Calculated properties

Within r2SCAN-D4//ωB97X-D3(BJ), fragmentation of a free SiBr molecule into atomic silicon and the Br⁻ anion upon electron capture (remark: not checked against measurements) is found to have a minimum energy thermochemically required for the reaction at 0 K of 0.52 eV.
F migration by the interstitial mechanism in TaSi2 (P6222) was studied in DFT-r2SCAN (remark: not checked against measurements), where its migration barrier for 3D diffusion without ZPE correction equals 0.60 eV and its ZPE-corrected migration barrier for 3D diffusion equals 0.58 eV.
Within r2SCAN + harmonic transition-state theory, an N dangling bond (backed by two Si) near the interface of nitrided SiO2 on Si0.75Ge0.25(110) strained to Si (0.3 Å into the amorphous SiO2 from interface 2, total charge +1, reaction: N-H → bare N + H in a nearby bond) (remark: one path at one site in one model; the atom ends bonded to another, not bare; the bonds that change differ from those named; a carrier stays in the bands, so the reacting atoms have another charge; only H's modes are counted; no tunnelling; not checked against measurements) is found to have a factor by which the reverse reaction is faster with hydrogen than with deuterium at 125 °C of 2.1 and a factor by which the reverse reaction is faster with hydrogen than with deuterium at 400 °C of 1.7.
gaseous IrCp(CO)(PMe3) (name: carbonyl(cyclopentadienyl)(trimethylphosphine)iridium) was studied in ωB97M-V//ωB97X-D3(BJ), where its change in cation energy upon geometry optimization from the neutral structure equals -0.35 eV.
Within scalar-relativistic Hartree-Fock, an isolated pair of neutral Ca and Re atoms (lowest electronic state found, relative to the separate atoms) (remark: not checked against measurements) is found to have an interatomic potential energy U(r) at r = 0.3 Å of 8546.1 eV, an interatomic potential energy U(r) at r = 0.35 Å of 5714.0 eV, an interatomic potential energy U(r) at r = 0.4 Å of 3926.8 eV, an interatomic potential energy U(r) at r = 0.45 Å of 2752.8 eV, an interatomic potential energy U(r) at r = 0.5 Å of 1978.9 eV and an interatomic potential energy U(r) at r = 0.6 Å of 1096.1 eV.
the gas-phase dissociation Mo(CO)(PH3)⁻ (rearranged) → Mo(CO)⁻ + PH3 was studied in ωB97M-V//ωB97X-D3(BJ) (remark: not checked against measurements; a ground state's spin is unsure; spin-contaminated), where its reaction energy for dissociation at 0 K equals 2.39 eV.
the gas-phase bond fission of Si(CF3)F yielding Si(CF3) + F was studied in ωB97M-V//ωB97X-D3(BJ) (remark: not checked against measurements), where its bond dissociation energy (BDE) at 0 K equals 6.33 eV.
one Cl atom replacing one Sc atom 4.8 Å under the Sc-terminated (010) face of ScSi (axes c < a < b, Cl relaxes off the site) was studied in rev-vdW-DF2 (remark: this method missed its lab check on pure metals; metastable, as a structure with a displaced host atom lies over 1 eV lower), where its substitution energy of Cl for Sc (Cl referenced to gas-phase HCl minus ½ H2, Sc to solid Sc) equals 3.54 eV.
Within r2SCAN+rVV10, a neutral Al atom on Ga's site in GaN(11-20) clean surface (periodic surface cell, 1.14 nm²) is found to have a Bader charge of the Al atom (in the top atomic layer) of 2.44 e, a Bader charge of the Al atom (in the second atomic layer) of 2.50 e, a Bader charge of the Al atom (in the third atomic layer) of 2.49 e, a Bader charge of the Al atom (in the fourth atomic layer) of 2.50 e and a Bader charge of the Al atom (in the fifth atomic layer) of 2.50 e.
A surface Al atom (bonded to 6 Ni and 4 Al, and to I of the adsorbate; 0.1 Å above the adsorbate-free surface's top heavy atom; one of 2 alike) beside intact adsorbed TiI4 on bare NiAl (110) substrate (1.08 nm⁻² coverage) was studied in RPBE ΔSCF on r2SCAN+rVV10 geometries (remark: its lab check passed, but had no case like this; at best metastable, as a reacted form is lower), where its ΔE_B(Al 2p3/2) relative to the substrate line equals 0.27 eV.
Within DFT-r2SCAN, a Ga atom (neighbours O at 1.78, 1.82, 1.86 and 1.88 Å; nearest metal Ga at 3.07 Å; 2.3 Å from the defect) at interstitial H (charge +1; as a hydroxyl; nearest metals Ga at 2.3 Å, Zn at 2.4 Å, Zn at 2.7 Å, Zn at 2.7 Å and Ga at 3.2 Å) in amorphous In-Ga-Zn oxide (In:Ga:Zn = 1:3:2) (remark: not checked against measurements; a learned potential made the glass; without the cell's charged background, about 0.2 eV higher per unit of positive charge; with the core hole its sign may differ) is found to have an initial-state Ga 1s core-level shift (CLS) from the mean Ga binding energy in the defect-free film of 0.28 eV and an initial-state chemical shift of the Ga 1s XPS binding energy from the same atom's defect-free value of 0.68 eV.
Within HSE06-D3//r2SCAN+rVV10, NiCp2 adsorbed on bare Si(100), with buckled dimers (p(2×2)) (coverage 0.85 × 10¹⁴ cm⁻², molecular state) (remark: the same calculation in r2SCAN+rVV10 missed its lab check; partly dissociated, with a bond stretched by over 18%) is found to have an adsorption energy (negative if bound) of -2.41 eV.
Within RPA+rSE@PBEsol//r2SCAN+rVV10, EtSH adsorbed on bare α-quartz SiO2(0001), closed by siloxane bridges (coverage 0.70 × 10¹⁴ cm⁻², molecular state) (remark: not checked against measurements) is found to have an adsorption energy (negative if bound) of -0.27 eV.
Within detailed balance with unit sticking on r2SCAN+rVV10//rev-vdW-DF2, SiH2Cl2 adsorbed on Mo(111) (remark: the same calculation in rev-vdW-DF2 missed its lab check on binding energies; some starts fell apart, so it may be short-lived) is found to have a log₁₀ of the desorption rate coefficient in s⁻¹ at 200 °C of -7.4, a log₁₀ of the desorption rate coefficient in s⁻¹ at 300 °C of -3.2 and a log₁₀ of the desorption rate coefficient in s⁻¹ at 400 °C of -0.4.
N on O's site next to Ti on Ga's site in β-Ga2O3 (C2/m) (in its lowest form at each charge) was studied in DFT-HSE06 (remark: the pair may not be bound; not checked against measurements), where its charge-state transition level (+/0) referenced to the VBM equals 1.76 eV, its d(E_T − E_V)/dp, +1/0 level equals -6 meV/GPa and its pressure dependence of the (+1/0) level depth below E_C, d(E_C − E_T)/dP equals 53 meV/GPa.
Within DFT-r2SCAN, a P substitutional on Si paired with a B substitutional on C in 3C-silicon carbide (F-43m) (lowest-energy configuration for each charge state) (remark: not checked against measurements) is found to have a relaxation volume in charge state 0 of 2.5 Å^3, a dE_f/dε for biaxial strain in the (001) plane, tension positive, q = 0 of -48 meV/%, a rate of change of the formation energy with uniaxial-stress tensile strain along [110], q = 0, lowest value over orientations of -26 meV/% and a strain sensitivity of the defect formation energy under [110] uniaxial tensile stress, signed maximum over orientations (q = 0) of -25 meV/%.